compound; theory; remark; internal F-H bond length of the adsorbate [Å]
HF adspecies on the Si termination of NbSi2(10-12); rev-vdW-DF2; -; 0.95
HF on Al-terminated γ-TiAl(110); rev-vdW-DF2; some starts fell apart, so it may be short-lived; 0.95